[LAK on r2SCAN geometries] amorphous In-Ga-Zn-O (In:Ga:Zn = 3:2:1), Ga atom (bonded to 4 O; 3.56 Å from the defect) at an O vacancy (charge +2; the missing O was bonded to 1 In, 1 Ga and 1 Zn; nearest metals Ga at 2.2 Å, In at 2.5 Å, Zn at 2.6 Å, In at 3.1 Å and Ga at 3.5 Å) (remark: such values missed their lab check; a learned potential made the glass; the sign means little, as η is near 1): C_Q (e²qQ/h) of ⁷¹Ga = 20.6 MHz
[HISS] α-Al2O3 (space group R-3c), C on O's site, net spin 1 μB at charge -1 and 0 μB at charge -2, in a metastable form at charge -1 (remark: such values missed their lab check): luminescence band width at 0 K for capture of an electron by the defect with charge -1 = 0.78 eV, PL FWHM (0 K, hole capture, initial charge -2) = 0.77 eV
[PBEsol at r2SCAN's lattice] 4H-SiC (space group P63mc), P on C's site next to Si on C's site, 4H polytype, charge +1, Cs symmetry, local vibrational mode: the highest of 3, in a phonon gap (remark: its lab check passed, but had no case like this): harmonic frequency ω = 668 cm^-1
[r2SCAN] GaP (F-43m) with Zn replacing 3.12% of the Ga atoms (7.7×10²⁰ cm⁻³), periodic array of neutral dopants, at the undoped r2SCAN lattice, no spin-orbit coupling (remark: not checked against measurements): impurity scattering potential for holes (rms matrix element times cell volume) at q = 0.58 Å⁻¹ and 0.27 eV from the valence band edge = 47 eV Å³
[HSE06] bixbyite In₂O₃ (space group Ia3̄), Ga–N complex (Ga_In–N_O), charge 0, spin 1/2, on the In site with 6 O at a mean 2.19 Å, about C1 symmetry, nucleus: In with 6 O at 2.13 to 2.23 Å, 4.19 Å from the atom with the most spin: spin density integrated over the atom's Voronoi cell = 0.000 electrons, s-orbital spin population in the atom's PAW sphere = -0.001 electrons
[RPBE] interstitial F at the metastable form of the coincidence interface of C54 TiSi2(001) with N-terminated TiN(111), one solute atom per 1.38 nm², matched at 7:19 surface cells, rotated by 4.2°, TiN strained by -3.1% and -3.6%, with a the shortest axis and c the longest (remark: the same calculation in r2SCAN missed its lab check; an idealized interface, with no sites tried inside the TiN; the clean interface may be only metastable; the fracture surfaces are metastable; the host has moments that may be an artifact; the conductor would break within itself first): change in Griffith work of interfacial separation per solute atom (Rice-Wang, negative if embrittling), solute on the TiSi₂ fracture surface = -2.90 eV
[PBEsol] a single Sb adatom on Al(110) (remark: the same calculation in r2SCAN+rVV10 missed its lab check on barriers): lowest hopping diffusion barrier = 0.677 eV, adatom–substrate atom exchange barrier = 0.731 eV
[RPBE] palladium cluster (n = 2) on a bare TaC(100) substrate, lowest form found, unreacted with the surface (remark: the same calculation in r2SCAN+rVV10 missed its lab check): average adatom–adatom binding energy per atom of the cluster, isolated-adatom reference (positive = attractive) = 0.21 eV, reaction energy for cluster(N) → cluster(N−1) + isolated adatom, all adsorbed = 0.41 eV, energy released per atom on forming the adsorbed cluster from free gas-phase atoms (positive if exothermic) = 2.84 eV
[HSE06 on r2SCAN geometries] a-In-Ga-O (cation ratio In:Ga = 1:2), In atom (bonded to 5 O; to 6 O without the defect; 3.05 Å from the defect) at interstitial H (charge +1; as a hydroxyl; nearest metals Ga at 2.4 Å, Ga at 2.5 Å, In at 3.0 Å, Ga at 3.2 Å and Ga at 3.3 Å) (remark: such values missed their lab check, which had only other elements; a learned potential made the glass; includes a lasting rearrangement of the glass): nuclear quadrupole interaction constant C_Q(¹¹⁵In) = 263 MHz
[HSE06 on r2SCAN geometries] a-Ga-Zn-O (cation ratio Ga:Zn = 1:5), O atom (neighbours Zn at 2.00 Å (which has 4 O), Zn at 2.01 Å (4 O), Zn at 2.05 Å (4 O), Zn at 2.06 Å (4 O); 2.86 Å from the defect) at an O vacancy (charge +2; the missing O was bonded to 1 Ga and 3 Zn; nearest metals Zn at 2.2 Å, Zn at 2.4 Å, Zn at 2.8 Å, Ga at 2.9 Å and Ga at 3.1 Å) (remark: such values missed their lab check; a learned potential made the glass; includes a lasting rearrangement of the glass): C_Q (e²qQ/h) of ¹⁷O = -0.90 MHz, EFG asymmetry parameter η = 0.63
[HSE06] monoclinic Ga₂O₃, Li–Zr complex (Li_Ga–Zr_Ga), charge 0, spin 1/2, on the Ga site with 4 O at a mean 1.84 Å and the Ga site with 6 O at a mean 2.00 Å, about C1 symmetry, nucleus: Ga with 4 O at 1.81 to 1.89 Å, 1.89 Å from the atom with the most spin (remark: the isotropic part lacks core polarization): Fermi contact term for ⁶⁹Ga = -81.3 MHz, axial hyperfine coupling constant b of ⁶⁹Ga (with A∥ = a + 2b) = 1.37 MHz
[PBEsol on HSE06 geometries] simulation model 2 of a non-crystalline SiO₂ layer over non-crystalline InGaZnO₄, O vacancy with added Cl (charge +1; 0.4 Å into the amorphous SiO2 from the interface; nearest its centre are Cl at 0.0 Å, Si at 2.1 Å and In at 2.6 Å) in a stack (remark: atoms' shifts narrowly missed their lab check; one small model of the interface; includes a wider rearrangement of the stack): initial-state Zn 2p BE with the defect minus that without it, for one atom 3.5 Å from the defect center = 0.25 eV, initial-state O 1s BE with the defect minus that without it, for one atom 3.6 Å from the defect center = 0.74 eV, initial-state O 1s BE with the defect minus that without it, for one atom 3.7 Å from the defect center = 0.10 eV, initial-state Zn 2p BE with the defect minus that without it, for one atom 3.7 Å from the defect center = 0.37 eV
[r2SCAN] Ta4N5 (space group I4/m), interstitial Na (remark: not checked against measurements): E_sol(Na) vs. bulk Na = 0.44 eV
[rev-vdW-DF2] Ni(Me-amd)2 adsorbed on Al/Ni-terminated NiAl(110) precovered with 4.9 CN per nm², 1.64 nm² cell, Me-amd: N,N'-dimethylacetamidinate: Bader charge on the adsorbate (net) = -1.29 e, ΔΦ (after minus before adsorption) = -1.22 eV
[r2SCAN with half a core hole] a-In-Zn-O (cation ratio In:Zn = 1:3), O atom (of those within 4 Å) whose 1s level changes most at an O vacancy (charge 0) (remark: such values missed their lab check; a learned potential made the glass; most sites may ionize in a larger cell; some sites aren't minima in HSE06; some sites include a lasting rearrangement of the glass): photon energy at which the O K-edge cross-section first reaches 0.25 Mb, averaged over the 11 sites bonded to 1 In and 3 Zn (1 eV broadening, calibrated to the measured ZnO peak) = 531.24 eV, ⟨E_onset⟩ of the O K edge (mean of 7 sites coordinated to 4 Zn, σ_abs = 0.25 Mb, broadening 1 eV, aligned to exp. ZnO peak) = 531.71 eV, O K-edge NEXAFS centroid position (528 to 548 eV, broadened by 1 eV, energy axis calibrated on the experimental ZnO peak, mean of 27 absorbing sites) = 538.60 eV, min E_centroid across 27 sites for O K-edge XAS (528–548 eV, 1 eV broadening, calibrated on the measured ZnO peak) = 537.94 eV, center of gravity of the O K-edge absorption spectrum between 528 and 548 eV (broadened by 1 eV, calibrated against the measured peak of ZnO, highest of 27 sites) = 539.16 eV, 1σ of the O K-edge XANES centroid (N = 27 sites) = 0.33 eV
[PBE0-D3(BJ)//ωB97X-D3(BJ)] gaseous Cr(CO)4(SMe2), name: tetracarbonyl(dimethyl sulfide)chromium (remark: not checked against measurements): vertical first electron affinity = 1.19 eV, electron affinity (adiabatic) = 1.42 eV, vertical photodetachment energy of the anion = 1.75 eV